First-principles data

ordered W0.5Mo0.5Se1.5Te0.25S0.25, freestanding sheet
functional: HSE03
remark: doubtful: it includes the strain energy of another functional's geometry
energy of mixing from WMoSe3Te and WMoSe3S as such sheets: -2.810 meV/atom